r2SCAN+rVV10 run on acetylacetone (enol) adsorbed on bare Ag(111), coverage 0.87 per nm², intact finished: shortest bond from adsorbate O to surface Ag = 2.70 Å, largest change in O-H bond length on adsorption = -0.010 Å